- gas-phase dissociative electron attachment e⁻ + SnH3Et → SnH3 + C2H5⁻: r²SCAN-D4//ωB97X-D3(BJ) (remark: not checked against measurements) thermochemical reaction threshold ΔE(0 K) 2.88 eV
- amorphous In-Ga oxide (In:Ga = 1:1), O atom (of a hydroxyl; neighbours Ga at 1.96 Å (which has 5 O), In at 2.09 Å (6 O); H at 1.008 Å; 1.01 Å from the defect) at interstitial H (charge +1; as a hydroxyl; nearest metals Ga at 2.5 Å, Ga at 2.7 Å, In at 2.7 Å, In at 2.7 Å and Ga at 2.8 Å): r²SCAN (remark: such values missed their lab check; a learned potential made the glass; the sign means little, as η is near 1) nuclear quadrupole coupling constant C_Q of ¹⁷O -4.60 MHz, asymmetry parameter η of the electric field gradient tensor 0.97
- CHCCHCCCH* + O* → CHCCCHCC* + OH* on Ru(10-11): harmonic transition-state theory on RPBE//rev-vdW-DF2 log10 of the forward rate constant in s⁻¹ at 200 °C, per site at unit coverages -2.6, log10 of the forward rate constant in s⁻¹ at 300 °C, per site at unit coverages 0.2, log10 of the forward rate constant in s⁻¹ at 400 °C, per site at unit coverages 2.1, log10 of the reverse rate constant in s⁻¹ at 300 °C, per site at unit coverages 4.2
- zinc blende GaN doped with 8.33% Er on the cation sites, cell and ions relaxed to zero stress, single Ga44Er4N48 SQS cell: r²SCAN+rVV10 effective number of nearest neighbors of Ga 4.0, average bond length of Ga 1.952 Å, effective number of nearest neighbors of Er 4.0, average bond length of Er 2.179 Å, effective number of nearest neighbors of N 3.9, average bond length of N 1.961 Å
- amorphous InGaZnO4 (a-InGaZnO4), In atom (neighbours O at 2.10, 2.12, 2.15, 2.23, 2.30 and 2.32 Å; nearest metal In at 2.96 Å; 5.15 Å from the defect) at an O vacancy (charge +1; the missing O was bonded to 1 In, 1 Ga and 2 Zn; nearest metals Ga at 1.9 Å, Zn at 2.2 Å, Zn at 2.3 Å, In at 2.4 Å and Zn at 3.3 Å): LAK on r²SCAN geometries (remark: a learned potential made the glass; it may ionize in a larger cell; this form is never the stable one in HSE06) l = 0 component of the spin population in the atom's PAW augmentation sphere 0.004 electrons, α minus β p-electron population in the atom's PAW sphere 0.002 electrons, d spin density integrated over the atom's PAW sphere 0.001 electrons
- interstitial-type O defect near the boundary of non-crystalline HfO2 on non-crystalline InGaZn4O7, 1.2 Å from interface 1 in a-HfO2, bonded to 2 O for q = +2 and to 2 Hf + 1 Zn for q = -2: TASK (remark: one site in one model; the glass itself may hold the carrier; includes a wider rearrangement of the stack; the defect moves or rebonds away from this site; the same calculation in HSE06 missed its lab check) (0/-2) charge transition level above the a-InGaZn4O7 VBM 0.90 eV
- an intermediate of the gas-phase ligand exchange ZrCl4 + Al(C2H5)3 → Zr(C2H5)Cl3 + Al(C2H5)2Cl, singlet, with both the old and the new bonds: ωB97X-D3(BJ) Al–Cl distance (bond formed in the reaction) 2.24 Å, Mayer bond index of the Al-Cl bond that the reaction creates 0.72
- HfO2(-111) (monoclinic, clean surface), surface O atom (bonded to 2 Hf, and to Hf of the adsorbate; level with the adsorbate-free surface's top heavy atom) beside the adsorbed product of the step HfCp(NMe2)3 → Hf(C5H5)(NMe2)2* + NMe2*, surface coverage 0.76 nm⁻²: r²SCAN on r²SCAN+rVV10 geometries (remark: the product may have lower forms) net Bader charge of the oxygen atom in the ground state -1.26 e, QTAIM charge of O in the presence of the core hole, including the hole's charge -0.77 e
- cubic TiSrO3, Cl_{O} center, atoms exchanged with reservoirs of the pure elements: HSE06 (remark: not checked against measurements) formation energy for EF in the middle of the band gap 2.10 eV, preferred defect charge q with the electron chemical potential at mid-gap 1 e, charge-state +1 formation energy (EF at the VB maximum) 0.43 eV
- amorphous Al2O3 with a surface OH density of 7.2 nm⁻², C atom (bonded to 3 H and Si; one of 3 alike) of intact adsorbed SiMe3(OMe), surface coverage 0.90 nm⁻²: PBEsol ΔSCF on r²SCAN+rVV10 geometries (remark: not checked against measurements; one small patch, and a learned potential made the glass; the surface is metastable, as it has a lower form) core-level C 1s binding-energy shift (relative to C bonded to 3 H and Si in gaseous SiMe3(OMe)) -0.05 eV
- gas-phase reaction GeH2(OMe2) → GeH2 + Me2O: a collision-limit estimate on ωB97M-V//PBE0-D3(BJ) (remark: not checked against measurements) log10 of the upper limit to the high-pressure-limit rate constant (s⁻¹) at 200 °C 9.3, log10 of the upper limit to the high-pressure-limit rate constant (s⁻¹) at 300 °C 10.6, log10 of the upper limit to the high-pressure-limit rate constant (s⁻¹) at 400 °C 11.4
- reaction Ni(tmeda)Cl2(g) + 2 SiH3N(CH3)2(g) → NiSi(s) + tmeda(g) + 2 CH3NCH2(g) + SiCl2(g) + 4 H2(g), tmeda: tetramethylethylenediamine: CCSD(T) with measured sublimation enthalpies and rev-vdW-DF2's formation energy of the solid ΔH_rxn(298 K) 2.89 eV
- amorphous SiO2 with a surface OH density of 4.1 nm⁻², C atom (in a molecule with no bond to the surface; bonded to H, 2 C and Hf; one of 10 alike) of intact adsorbed HfCp2Me2, surface coverage 0.69 nm⁻²: r²SCAN on r²SCAN+rVV10 geometries (remark: one small patch, and a learned potential made the glass; the surface is metastable, as it has a lower form) net Bader charge of the carbon atom in the ground state -0.13 e, QTAIM charge of C in the presence of the core hole, including the hole's charge -1.26 e, change in adsorbate Bader electron population from the ground state to the core-hole state (overestimates electron transfer) 0.05, difference between the highest and lowest initial-state C 1s shifts of like atoms 0.41 eV
- Ca interstitial in a-InGaZnO4, charge state q = +2, arithmetic mean over cells: r²SCAN (remark: a learned potential made the glass) Bader charge on the calcium (Ca) atom before migration 1.61 e, total magnetisation at the starting point of the migration path 0 Bohr magnetons, nearest-neighbor distance of Ca in the initial state of migration 2.25 Å, glass strain energy at the initial minimum of the migration path 2.89 eV
- TiAl in P4/mmm, randomly placed Al atoms on Ti sites, 2.9 per 100 lattice sites, or 6% of the Ti sites, atoms at rest, averaged over directions: PBEsol + Kubo-Greenwood (remark: not checked against measurements) ρ0 41.8 uOhm cm, residual resistivity per unit defect concentration 14 μΩ cm per % of sites
- the gas-phase ion-pair formation e⁻ + OsS3 → OsS2⁺ + S⁻ + e⁻: B2GP-PLYP-D3(BJ)//ωB97X-D3(BJ) (remark: not checked against measurements; spin-contaminated) thermochemical reaction threshold ΔE(0 K) 11.73 eV
- solid Zr(NO3)4, molecular crystal, space group P21/c, 4 formula units per primitive cell, hypothetical packing copied from the Ti analogue: PBE0-D4//rev-vdW-DF2 (remark: the same calculation in rev-vdW-DF2 missed its lab check on differences between like compounds; melting and decomposition are ignored) vapour pressure at -25 °C expressed as log₁₀(p/Pa) 1.6, vapour pressure at 25 °C expressed as log₁₀(p/Pa) 4.1, vapour pressure at 75 °C expressed as log₁₀(p/Pa) 5.8, solid–vapour equilibrium temperature at 1 Torr 257 K
- clean NiAl(110), surface Ni atom (bonded to 6 Al and 4 Ni, and to Zr of the adsorbate; 0.2 Å below the adsorbate-free surface's top heavy atom) beside intact adsorbed ZrCl4, surface coverage 1.08 nm⁻²: RPBE ΔSCF on r²SCAN+rVV10 geometries (remark: its lab check passed, but had no case like this) Ni 2p3/2 BE (vs. EF, one-point calibration to experiment) 853.45 eV, Ni 2p3/2 binding energy shift relative to the substrate peak 0.58 eV
- a shorted capacitor of wurtzite GaN (0001) between W(110) electrodes, 8 cation planes thick, bcc W strained to fit the film, single domain: PBEsol on r²SCAN+rVV10 geometries (remark: the same calculation in HSE06 missed its lab check; an interface reacted; a band edge is near the Fermi level in r2SCAN+rVV10, so carriers may spill into the film; in GaN, electron barriers came out too high and hole barriers too low) conduction-band offset from the electrode Fermi level (P away from the interface) 0.07 eV, electron injection barrier at the electrode to which the polarization points 1.05 eV, hole Schottky barrier height with polarization pointing away from the interface 1.82 eV, p-type Schottky barrier with polarisation pointing towards the interface 0.85 eV
- surface reaction cyclo[CH2CH2CH2CH2CH2](ads) → cyclo[CH2CH2CH2CH2CH](ads) + H(ads) on Al3Sc(111) with mixed Al/Sc termination: harmonic transition-state theory on optB88-vdW//rev-vdW-DF2 (remark: the same calculation in rev-vdW-DF2 missed its lab check on barriers) log10(kf/s⁻¹) at 200 °C 2.4, log10(kf/s⁻¹) at 300 °C 4.1, log10(kf/s⁻¹) at 400 °C 5.3, log10 of the reverse rate constant in s⁻¹ at 300 °C, per site at unit coverages 4.9, log10 of the probability of reaction per surface impingement from the gas at 300 °C -7.8
- clean W(110), tetrakis(ethylmethylamido)hafnium adsorbed on a full inhibitor layer of acetic acid (bound by AcOH → C2H3O2* + ½ H2; 7.4 per nm²), slab cell with a surface area of 1.48 nm²: r²SCAN+rVV10 closest-contact distance r_min from adsorbate H to inhibitor H 2.24 Å, precursor Hf height relative to the top of the undisturbed layer (highest heavy atom) 4.6 Å, total Bader charge of the adsorbed molecule 0.01 e
- interstitial H near the interface of amorphous Al2O3 on amorphous SiO2, 1.5 Å into the amorphous SiO2 from interface 2, bonded to 1 O at charge +1, bonded to 1 Al at charge -1: HSE06 (remark: one site in one model; its depth differs with its charge) net magnetic moment (spin only) in charge state -1 0.00 Bohr magnetons, closest-neighbor bond length of the H atom, to Al, charge state -1 1.62 Å, intrinsic atomic orbital charge, H atom, q = -1 -0.27 e
- CH3NC(CH3)NCH2* dissociation to CH3NC(CH3)NCH* + H* at the (111) surface of iridium: r²SCAN+rVV10//rev-vdW-DF2 (remark: the same calculation in rev-vdW-DF2 missed its lab check) reaction barrier measured from the adsorbed reactant 0.76 eV, energy of the activated complex relative to the reactant in the gas phase -3.01 eV
- H-terminated Si(110) with one H per top-layer Si atom, reaction Si-H* + HfCl4 → Si-HfCl3* + HCl (ligand exchange on a hydrogen-ended surface), lateral cell area of 1.25 nm²: rev-vdW-DF2//r²SCAN+rVV10 (remark: not checked against measurements) adsorption energy prior to reaction, negative for binding -0.35 eV, reaction energy after desorption of the gaseous product, relative to the separated reactants 1.54 eV, reaction energy to the adsorbed product state, referenced to the separated reactants, before desorption 1.35 eV, energy needed to release the adsorbed product into the gas phase 0.19 eV
- the C2/m CuAl(010) / 7.4 F atoms per nm² / C2/m CuAl(010) junction, listed from the bottom up, close-packed rows parallel: PBEsol (remark: the same calculation in r2SCAN missed its lab check; an idealized interface; a lower structure may exist) work of separation at the weakest cut 1.40 J/m²
- gas-phase ion-pair dissociation e⁻ + SnH3Cl → SnH3⁺ + Cl⁻ + e⁻: r²SCAN-D4//ωB97X-D3(BJ) (remark: not checked against measurements) thermochemical reaction threshold ΔE(0 K) 8.08 eV
- gaseous [(GaI3)2]⁺, doublet, rearranged, cation of: gallium triiodide dimer: ωB97X-D3(BJ) net charge on each Ga atom from Hirshfeld population analysis 0.25 e, lowest I Hirshfeld atomic charge -0.02 e, highest Hirshfeld charge on any I atom 0.14 e, Hirshfeld spin population on each Ga atom 0.01, lowest spin population on an individual iodine atom from Hirshfeld analysis 0.00, highest iodine atomic spin population (Hirshfeld) 0.48
- adsorbate-free Si(001)-(2×1) with one Ga atom immediately below the reaction site, reaction SiH2Cl2(g) → SiHCl2* + H* (dissociative adsorption) at the two atoms of one dimer (bare Si and bare Si), lateral cell area of 2.36 nm²: HSE06-D3(BJ)//r²SCAN+rVV10 (remark: not checked against measurements) adsorption energy prior to reaction, negative for binding -0.52 eV, reaction energy with the separated reactants as the zero of energy, to the product -2.60 eV
- H2* → 2 H* on acac-precovered Rh(111) (1.3 acac/nm²), 1.57 nm² cell, acac: acetylacetonate: rev-vdW-DF2 (remark: this method missed its lab check on clean surfaces' barriers; the clean surface's cell may differ in width) change in apparent activation energy relative to the clean surface, both measured from the gas phase 0.01 eV
- clean TiN(100), reaction MoF6 → MoF5* + F* at a full inhibitor layer of aniline (bound by aniline → C6H6N* + ½ H2; 4.5 per nm²), less one molecule per cell,, at a gas pressure of 10 Pa, in a 1.78 nm² simulation cell: transition-state theory on rev-vdW-DF2//r²SCAN+rVV10 (remark: not checked against measurements; from a constrained structure, not a true saddle; the adsorbed precursor is ionized, so this holds only at about one per cell; the rate leaves out the wait in a deeper state, so may be far too fast; the top may be a constrained point on the way into the layer; with estimated vibrations) Ea(from adsorbed state, 400 °C) in the Arrhenius rate law 0.12 eV, log10 of the rate constant from the adsorbed state in s⁻¹ at 400 °C 11.3
- gas-phase dissociative ionization e⁻ + PMe2(SMe) → PMe(SMe)⁺ + CH3 + 2 e⁻: B2GP-PLYP-D3(BJ)//ωB97X-D3(BJ) (remark: not checked against measurements) thermochemical reaction threshold ΔE(0 K) 9.88 eV
- TiCl adsorbed on Si-terminated C54 TiSi2(111) with 8.8 × 10¹⁴ atoms/cm² of predeposited Si, lateral cell area: 1.36 nm²: optB88-vdW//rev-vdW-DF2 (remark: the same calculation in rev-vdW-DF2 missed its lab check on clean surfaces) formation energy relative to Ti(s), HCl(g) and H2(g) -2.51 eV, shift in adsorption energy vs. the clean surface (positive if weaker) -0.05 eV